Simulation summary

acid dissociation equilibrium C₄H₆O₄ ⇌ H⁺ + C₄H₅O₄⁻ in aqueous solution, ligand, in any protonation state: succinate by ωB97M-V/SMD//B3LYP-D4 with no outer waters and a literature proton hydration energy (remark: this method missed its lab check; the method's mean absolute error on like measurements is 3.0 log units) -> ionisation constant pKa at 25 °C 5.8, standard Gibbs free energy change for the reaction at 25 °C 33.1 kJ/mol
the aqueous equilibrium [RuO2(H2O)4]²⁺ ⇌ [RuO2(OH)(H2O)2]⁺ + H2O + H⁺ by LC-ωPBE-D3(BJ)/SMD//B3LYP-D4 with no outer waters and a literature proton hydration energy (remark: the same calculation in ωB97M-V/SMD missed its lab check; the method's mean absolute error on like measurements is 4.1 log units; a closed shell was kept, though an open one is lower) -> ionisation constant pKa at 25 °C -9.1
the aqueous equilibrium [Zn(C4H4O6)(H2O)5] ⇌ [Zn(C4H4O6)(OH)(H2O)3]⁻ + H2O + H⁺, ligand, in any protonation state: L-tartrate by ωB97M-V/C-PCM//B3LYP-D4 with no outer waters and a literature proton hydration energy (remark: the same calculation in ωB97M-V/SMD missed its lab check) -> ionisation constant pKa at 25 °C 11.6
the aqueous equilibrium [NbOCl(OH)3(H2O)]⁻ ⇌ [NbOCl(OH)4]²⁻ + H⁺ by PBE0-D3(BJ)/SMD//B3LYP-D4 with no outer waters and a literature proton hydration energy (remark: the same calculation in ωB97M-V/SMD missed its lab check; the method's mean absolute error on like measurements is 4.1 log units) -> ionisation constant pKa at 25 °C 11.2
[Ce(NO₃)(H₂O)₈]²⁺ = [Ce(NO₃)(OH)(H₂O)₆]⁺ + H₂O + H⁺ (aqueous), ligand, in any protonation state: nitrate by r2SCAN-D4/SMD//B3LYP-D4 with no outer waters and a literature proton hydration energy (remark: the same calculation in ωB97M-V/SMD missed its lab check; the method's mean absolute error on like measurements is 4.0 log units; Ce's f orbital was held fixed, which can move it by several kJ/mol) -> ionisation constant pKa at 25 °C 4.6
the aqueous equilibrium [Ce(OH)2(H2O)5]⁺ ⇌ [Ce(OH)3(H2O)3] + H2O + H⁺ by LC-ωPBE-D3(BJ)/SMD//B3LYP-D4 with no outer waters and a literature proton hydration energy (remark: the same calculation in ωB97M-V/SMD missed its lab check; the method's mean absolute error on like measurements is 4.1 log units) -> ionisation constant pKa at 25 °C 12.7
aqueous-phase deprotonation [Fe(NH₃)(H₂O)₅]³⁺ → [Fe(NH₃)(OH)(H₂O)₄]²⁺ + H⁺ by ωB97M-V/C-PCM//B3LYP-D4 with no outer waters and a literature proton hydration energy (remark: the same calculation in ωB97M-V/SMD missed its lab check) -> ionisation constant pKa at 25 °C -13.7
loss of H⁺ and 2 H₂O from [Zr(C₃H₂O₄)(OH)₂(H₂O)₄] to form [Zr(C₃H₂O₄)(OH)₃(H₂O)]⁻ in water, ligand, in any protonation state: malonate by ωB97M-V/SMD//B3LYP-D4 with 12 explicit outer waters (remark: this method missed its lab check; the method's mean absolute error on like measurements is 1.6 log units) -> ionisation constant pKa at 25 °C 5.8, standard Gibbs free energy change for the reaction at 25 °C 33.3 kJ/mol
aqueous equilibrium [Zn(C2H5O7P2)(H2O)4]⁻ ⇌ [Zn(C2H4O7P2)(H2O)3]²⁻ + H2O + H⁺, ligand, in any protonation state: 1-hydroxyethane-1,1-diphosphonate by PBE0-D3(BJ)/SMD//B3LYP-D4 with no outer waters and a literature proton hydration energy (remark: the same calculation in ωB97M-V/SMD missed its lab check; the method's mean absolute error on like measurements is 4.1 log units) -> ionisation constant pKa at 25 °C 11.1
acid dissociation [MoO(O₂)₂(H₂O)₂] ⇌ [MoO(O₂)₂(OH)]⁻ + H₂O + H⁺ in aqueous solution, ligand, in any protonation state: peroxide by PBE0-D3(BJ)/SMD//B3LYP-D4 with no outer waters and a literature proton hydration energy (remark: the same calculation in ωB97M-V/SMD missed its lab check; the method's mean absolute error on like measurements is 4.1 log units) -> ionisation constant pKa at 25 °C -3.1
aqueous-phase conversion of [NiCl(H₂O)₅]⁺ to [NiCl(OH)(H₂O)₄] with release of H⁺ by r2SCAN-D4/SMD//B3LYP-D4 with no outer waters and a literature proton hydration energy (remark: the same calculation in ωB97M-V/SMD missed its lab check; the method's mean absolute error on like measurements is 4.0 log units) -> ionisation constant pKa at 25 °C 12.4
the aqueous equilibrium [MoO2F(OH)(H2O)2] ⇌ [MoO3F(H2O)]⁻ + H2O + H⁺ by PBE0-D3(BJ)/SMD//B3LYP-D4 with no outer waters and a literature proton hydration energy (remark: the same calculation in ωB97M-V/SMD missed its lab check; the method's mean absolute error on like measurements is 4.1 log units) -> ionisation constant pKa at 25 °C 1.2
aqueous-phase deprotonation [Ir(H₂O)₆]³⁺ → [Ir(OH)(H₂O)₅]²⁺ + H⁺ by ωB97M-V/SMD//B3LYP-D4 with no outer waters and a literature proton hydration energy (remark: this method missed its lab check; the method's mean absolute error on like measurements is 4.1 log units) -> ionisation constant pKa at 25 °C -3.6, standard Gibbs free energy change for the reaction at 25 °C -20.7 kJ/mol
dissociation of [WO(O₂)₂(OH)(H₂O)]⁻ into [WO(O₂)₂(OH)₂]²⁻ and H⁺ in water, ligand, in any protonation state: peroxide by ωB97M-V/SMD//B3LYP-D4 with 12 explicit outer waters (remark: this method missed its lab check; the method's mean absolute error on like measurements is 1.6 log units) -> ionisation constant pKa at 25 °C 11.2, standard Gibbs free energy change for the reaction at 25 °C 63.9 kJ/mol
the aqueous equilibrium [Co(C3H4N2)(H2O)5]³⁺ ⇌ [Co(C3H3N2)(H2O)5]²⁺ + H⁺, ligand, in any protonation state: imidazole by LC-ωPBE-D3(BJ)/SMD//B3LYP-D4 with no outer waters and a literature proton hydration energy (remark: the same calculation in ωB97M-V/SMD missed its lab check; the method's mean absolute error on like measurements is 4.1 log units; a ligand is largely a radical, so the oxidation state is only formal; a species may have a lower form) -> ionisation constant pKa at 25 °C -4.3
ionization of [NbO(C₂H₄NO₂)(OH)₂(H₂O)] in water to its conjugate base [NbO(C₂H₄NO₂)(OH)₃]⁻ and H⁺, ligand, in any protonation state: glycinate by PBE0-D3(BJ)/SMD//B3LYP-D4 with no outer waters and a literature proton hydration energy (remark: the same calculation in ωB97M-V/SMD missed its lab check; the method's mean absolute error on like measurements is 4.1 log units) -> ionisation constant pKa at 25 °C 9.8
the aqueous equilibrium [Ag(C2H3N3)(H2O)2]⁺ ⇌ [Ag(C2H2N3)(H2O)] + H2O + H⁺, ligand, in any protonation state: 1,2,4-triazole by ωB97M-V/SMD//B3LYP-D4 with no outer waters and a literature proton hydration energy (remark: this method missed its lab check; the method's mean absolute error on like measurements is 4.1 log units) -> ionisation constant pKa at 25 °C 6.4, standard Gibbs free energy change for the reaction at 25 °C 36.7 kJ/mol
reaction [VO(H₃SiO₄)(OH)(H₂O)₃]⁺ ⇌ [VO(H₃SiO₄)(OH)₂] + 2 H₂O + H⁺ in aqueous solution, ligand, in any protonation state: silicate by ωB97M-V/SMD//B3LYP-D4 with 12 explicit outer waters (remark: this method missed its lab check; the method's mean absolute error on like measurements is 1.6 log units) -> ionisation constant pKa at 25 °C -4.6, standard Gibbs free energy change for the reaction at 25 °C -26.4 kJ/mol
ionization of [PdCl₂(H₂O)₂] in water to its conjugate base [PdCl₂(OH)(H₂O)]⁻ and H⁺ by DLPNO-CCSD(T)/CBS//B3LYP-D4 plus ωB97M-V/SMD solvation with no outer waters and a literature proton hydration energy (remark: the same calculation in ωB97M-V/SMD missed its lab check; the method's mean absolute error on like measurements is 4.4 log units) -> ionisation constant pKa at 25 °C 7.2
deprotonation of aqueous C₈H₅O₄⁻ to give C₈H₄O₄²⁻ and H⁺, ligand, in any protonation state: phthalate by ωB97M-V/SMD//B3LYP-D4 with 12 explicit outer waters plus a DLPNO-CCSD(T) correction found without them (remark: the method's mean absolute error on like measurements is 1.0 log units) -> ionisation constant pKa at 25 °C 4.0
aqueous-phase conversion of [Co(C₆H₅O₂)(H₂O)₄]⁺ to [Co(C₆H₄O₂)(H₂O)₄] with release of H⁺, ligand, in any protonation state: catecholate by r2SCAN-D4/SMD//B3LYP-D4 with no outer waters and a literature proton hydration energy (remark: the same calculation in ωB97M-V/SMD missed its lab check; the method's mean absolute error on like measurements is 4.0 log units) -> ionisation constant pKa at 25 °C 5.8
acid dissociation equilibrium C₅H₂F₆O₂ ⇌ H⁺ + C₅HF₆O₂⁻ in aqueous solution, ligand, in any protonation state: hexafluoroacetylacetonate by ωB97M-V/SMD//B3LYP-D4 with 12 explicit outer waters plus a DLPNO-CCSD(T) correction found without them (remark: the method's mean absolute error on like measurements is 1.0 log units) -> ionisation constant pKa at 25 °C -1.2
deprotonation of aqueous C₄H₅O₄⁻ to give C₄H₄O₄²⁻ and H⁺, ligand, in any protonation state: succinate by ωB97M-V/SMD//B3LYP-D4 with 12 explicit outer waters plus a DLPNO-CCSD(T) correction found without them (remark: the method's mean absolute error on like measurements is 1.0 log units) -> ionisation constant pKa at 25 °C 5.4
loss of H⁺ and 2 H₂O from [Co(OH)₂(H₂O)₄] to form [Co(OH)₃(H₂O)]⁻ in water by ωB97M-V/C-PCM//B3LYP-D4 with no outer waters and a literature proton hydration energy (remark: the same calculation in ωB97M-V/SMD missed its lab check) -> ionisation constant pKa at 25 °C 9.6